r2SCAN with spin–orbit coupling run on Na₂AgAs (Cmcm, no. 63) (remark: The undoped crystal's own electrons and holes change the coefficient by 10 μV/K or more up to 10¹⁸ per cm³ at 900 K, and the second set's often at heavier doping and lower temperature too. Those values hang on the gap, and on giving electrons and holes the same relaxation time. r2SCAN usually makes a gap too narrow. HSE06 gives these bands a gap of 1.22 eV) finished: S (undoped, 600 K) = -354 uV/K, S (undoped, 900 K) = -282 uV/K
r²SCAN run on SrSiTeO₆ (P312, no. 149) (remark: signs depend on the cell's orientation) finished: piezoelectric coefficient d14 = -4.4 pC/N, piezoelectric coefficient d22 = -1.8 pC/N
HSE06 with spin–orbit coupling run on Cu₂CdSnTe₂S₂ (Fmm2, no. 42), conduction electrons finished: thermoelectric power (TEP) at 600 K with doping of 1e+18 per cubic centimetre = -396 uV/K, thermoelectric power (TEP) at 600 K with doping of 1e+19 per cubic centimetre = -223 uV/K, thermoelectric power (TEP) at 600 K with doping of 1e+20 per cubic centimetre = -93 uV/K
r²SCAN run on CsCl-type AgZn finished: Ag-projected ⟨ωph⟩ = 97 cm-1, Zn-projected ⟨ωph⟩ = 127 cm-1
r2SCAN+U run on NiTaO₄ (P2/c, no. 13), calculated at 600 K finished: median MFP of heat-carrying phonons = 14 nm, median group velocity vg of the heat carriers = 2.7 km/s, median relaxation time of heat-carrying phonons = 4.2 ps
r²SCAN run on Ba₅Ho₈Zn₄O₂₁ (I4/m, no. 87) finished: rms vibrational amplitude of oxygen in the c direction at 298 K = 0.082 Å, root mean square atomic displacement (O, ⊥ c, 298 K) = 0.083 Å
r²SCAN run on pyrochlore Lu₂Ti₂O₇ finished: frequency of the most intense IR-active phonon = 375 cm-1, IR intensity of the most intense mode = 5356 km/mol, total IR intensity = 18839 km/mol, max. polar LO freq. = 729 cm-1
r²SCAN run on NaSr₄Sb₃O₁₂ (P2₁/c, no. 14) finished: Na RMS displacement per axis at 0 K = 0.054 Å, Sr RMS displacement per axis at 0 K = 0.042 Å, Sb RMS displacement per axis at 0 K = 0.029 Å, O RMS displacement per axis at 0 K = 0.059 Å
r2SCAN+rVV10 run on K₃BS₃ (P2₁/c, no. 14), calculated at 300 K finished: κ_lat (a axis) = 0.62 W/mK, lattice thermal conductivity κl in the b direction = 0.68 W/mK, c-axis phonon thermal conductivity kph = 0.62 W/mK
r2SCAN with spin–orbit coupling run on hexagonal TmH₃ (P-3c1, no. 165), p-type carriers (remark: The undoped crystal's own electrons and holes change the coefficient by 10 μV/K or more up to 10¹⁹ per cm³ at 300 K, up to 10²⁰ at 600 K and up to 10²⁰ at 900 K, and the second set's often at heavier doping and lower temperature too. Those values hang on the gap, and on giving electrons and holes the same relaxation time. r2SCAN can close a real gap. In the DFT code and without spin-orbit coupling, HSE06 gives these bands a gap of 0.12 eV) finished: peak relaxation-time-normalized power factor at room temperature = 1.7 ×10¹⁰ W/(m K² s), peak relaxation-time-normalized power factor at 600 K = 5.5 ×10¹⁰ W/(m K² s), peak relaxation-time-normalized power factor at 900 K = 10 ×10¹⁰ W/(m K² s)
r2SCAN+U run on AgCo₂F₆ (P-1, no. 2), calculated at 300 K finished: wavenumber below which vibrational modes carry 50% of the heat current = 61 cm-1, wavenumber below which vibrational modes carry 90% of the heat current = 199 cm-1
r2SCAN+U run on CrSbO₄ (Cmmm, no. 65), calculated at 600 K finished: median speed of the phonons responsible for heat conduction along the easiest heat-flow direction = 3.7 km/s, median lifetime of phonons carrying heat along the best-conducting direction = 5.8 ps
r2SCAN with spin–orbit coupling run on monoclinic Cu₂GeS₃ (remark: The undoped crystal's own electrons and holes change the coefficient by 10 μV/K or more up to 10¹⁹ per cm³ at 600 K and up to 10¹⁹ at 900 K, and the second set's often at heavier doping and lower temperature too. Those values, of which some even have their sign reversed, hang on the gap, and on giving electrons and holes the same relaxation time. r2SCAN usually makes a gap too narrow. HSE06 gives these bands a gap of 1.20 eV) finished: intrinsic Seebeck coefficient along the direction of highest electrical conductivity at room temperature = -208 uV/K, intrinsic Seebeck coefficient along the direction of highest electrical conductivity at 600 K = -99 uV/K, intrinsic Seebeck coefficient along the direction of highest electrical conductivity at 900 K = -58 uV/K, intrinsic thermopower along the second most conductive direction at room temperature = -565 uV/K, intrinsic thermopower along the second most conductive direction at 600 K = -277 uV/K, intrinsic thermopower along the second most conductive direction at 900 K = -149 uV/K
r2SCAN+rVV10 run on HfSnSe3 (Pnma) (remark: without LO-TO splitting) finished: top zone-centre optical mode = 222 cm-1
r²SCAN run on CaAg₂F₈ (I422, no. 97) finished: frequency of the most intense Raman mode = 528 cm-1, strongest Raman peak area as % of total spectral area = 51, Raman efficiency of the strongest peak = 680 ×10⁻⁹ per cm per sr, Raman efficiency (total) = 1300 ×10⁻⁹ per cm per sr, average high-frequency dielectric constant ε∞ = 2.74
r2SCAN and r2SCAN+rVV10 run on Ba2Hf3S8 (C2/m) finished: high-frequency relative permittivity = 5.65, vibrational part of the static dielectric constant = 11.8, refraction index = 2.38, birefringence δ = 0.266, reflectivity below the band gap = 0.166, electronic polarizability = 50.7 Å³ per formula unit
r2SCAN+U run on CoGaTeO₆ (P4₂nm, no. 102) finished: static relative permittivity = 11
r2SCAN+U run on SrNiRuO6 (C2) (remark: has imaginary modes; without LO-TO splitting) finished: top zone-centre optical mode = 710 cm-1
r²SCAN run on Cu₂SnSe₂S (Cmc2₁, no. 36) finished: vibrational contribution to the free energy at 50 K = 27 meV per atom, vibrational contribution to the free energy at 100 K = 22 meV per atom, vibrational contribution to the free energy at 200 K = 0.0 meV per atom, vibrational contribution to the free energy at 298 K = -34 meV per atom, vibrational contribution to the free energy at 600 K = -180 meV per atom, vibrational contribution to the free energy at 1000 K = -433 meV per atom
r²SCAN run on SnTaV₃O₁₂ (R3c, no. 161) finished: largest longitudinal component of the piezoelectric stress tensor in any direction = 0.67 C/m2, unsigned hydrostatic piezo coefficient dh = 2.1 pC/N
r2SCAN+U run on La₂ZnFeO₆ (R-3, no. 148) finished: La RMS displacement per axis at 0 K = 0.035 Å, Zn RMS displacement per axis at 0 K = 0.038 Å, Fe RMS displacement per axis at 0 K = 0.036 Å, O RMS displacement per axis at 0 K = 0.064 Å
r²SCAN run on RbFe2S3 (Cmcm), at 600 K finished: median group velocity vg of the heat carriers in the most thermally resistive direction = 1.1 km/s, median τph (heat carriers, lowest-κ direction) = 4.6 ps
r2SCAN and r2SCAN+rVV10 run on β-PbO (Pbcm) finished: high-frequency relative permittivity = 6.21, vibrational part of the static dielectric constant = 69.0, refraction index = 2.49, birefringence δ = 0.173, reflectivity below the band gap = 0.183, electronic polarizability = 5.82 Å³ per formula unit; vs expt.: refractive index = 2.61 (massicot, at 589 nm), size of the birefringence = 0.2 (massicot)
HSE06 with spin–orbit coupling run on olivine NaYGeO₄, conduction electrons finished: thermoelectric power (TEP) at 900 K with doping of 1e+18 per cubic centimetre = -535 uV/K, thermoelectric power (TEP) at 900 K with doping of 1e+19 per cubic centimetre = -338 uV/K, thermoelectric power (TEP) at 900 K with doping of 1e+20 per cubic centimetre = -157 uV/K